First-principles data

According to PBE0-D3(BJ), the gas-phase reaction SbH2I → SbH2 + I has a Sb-I bond distance to the departing ligand in the reactant complex of 2.724 Å, a total Wiberg-Mayer bond order to the leaving ligand of 0.96, a relaxed force constant of the breaking bond of 150 N/m, a q_Bader(leaving ligand) in the reactant of -0.37 e and a vertical electronic dissociation energy (unrelaxed fragments) of 246 kJ mol⁻¹.